Calculated properties

We ran ωB97X-D3(BJ) on the product complex of the gas-phase abstraction Ti(N(CH3)2)2Cl2 + OH → Ti(CH3NCH2)(N(CH3)2)Cl2 + H2O (doublet) and found that its C-H distance (bond that the reaction breaks) is 5.39 Å, its C-H Mayer bond order (bond that the reaction breaks) is 0.00, its O-H distance (bond that the reaction forms) is 0.97 Å and its O-H Mayer bond order (bond that the reaction forms) is 0.94.

When Rh(Me-amd)(CO)2 + Cl → Rh(CH3NC(CH3)NCH2)(CO)2 + HCl in the gas phase (Me-amd: N,N'-dimethylacetamidinate) is calculated with ωB97X-D3(BJ), the C-H distance (reacting bond in the first reactant) is 1.10 Å, the C-H Mayer bond order (reacting bond in the first reactant) is 0.96, the Hirshfeld charge on the Rh in the first reactant is 0.22 e and the Hirshfeld charge on the C at the reaction site in the first reactant is -0.07 e.

When the reactant complex of the gas-phase abstraction Ru(Me-amd)2(CO)2 + OH → Ru(CH3NC(CH3)NCH2)(Me-amd)(CO)2 + H2O (doublet; Me-amd: N,N'-dimethylacetamidinate) is calculated with ωB97X-D3(BJ), the C-H distance (bond that the reaction breaks) is 1.10 Å, the C-H Mayer bond order (bond that the reaction breaks) is 0.94, the O-H distance (bond that the reaction forms) is 2.69 Å and the O-H Mayer bond order (bond that the reaction forms) is 0.00.

When the transition state of the gas-phase abstraction Co(acac)2 + OH → Co(CH3C(O)CHC(CH2)O)(acac) + H2O (quintet path; acac: acetylacetonate) is calculated with ωB97X-D3(BJ), the C-H distance (breaking bond) is 1.22 Å, the C-H Mayer bond order (breaking bond) is 0.67, the O-H distance (forming bond) is 1.31 Å and the O-H Mayer bond order (forming bond) is 0.38.

When the reactant complex of the gas-phase abstraction Co(Me-amd)2 + OH → Co(CH3NC(CH2)NCH3)(Me-amd) + H2O (quintet; Me-amd: N,N'-dimethylacetamidinate) is calculated with ωB97X-D3(BJ), the C-H distance (bond that the reaction breaks) is 1.10 Å, the C-H Mayer bond order (bond that the reaction breaks) is 0.94, the O-H distance (bond that the reaction forms) is 5.47 Å and the O-H Mayer bond order (bond that the reaction forms) is 0.00.

We ran ωB97X-D3(BJ) on the reactant complex of the gas-phase abstraction Ru(MeCp)2 + NH2 → Ru(cyclo[C(CH2)CHCHCHCH])(MeCp) + NH3 (doublet) and found that its C-H distance (bond that the reaction breaks) is 1.10 Å, its C-H Mayer bond order (bond that the reaction breaks) is 0.95, its N-H distance (bond that the reaction forms) is 2.63 Å and its N-H Mayer bond order (bond that the reaction forms) is 0.00.

We ran ωB97X-D3(BJ) on the gas-phase abstraction Ti(CH3)2Cp2 + O → Ti(CH2)(CH3)Cp2 + OH and found that its C-H distance (reacting bond in the first reactant) is 1.10 Å, its C-H Mayer bond order (reacting bond in the first reactant) is 0.91, its Hirshfeld charge on the Ti in the first reactant is 0.34 e and its Hirshfeld charge on the C at the reaction site in the first reactant is -0.28 e.

We ran ωB97X-D3(BJ) on the transition state of the gas-phase abstraction Rh(C2H4)2(acac) + Cl → Rh(CH3C(O)CHC(CH2)O)(C2H4)2 + HCl (doublet path; acac: acetylacetonate) and found that its C-H distance (breaking bond) is 1.31 Å, its C-H Mayer bond order (breaking bond) is 0.50, its Cl-H distance (forming bond) is 1.52 Å and its Cl-H Mayer bond order (forming bond) is 0.53.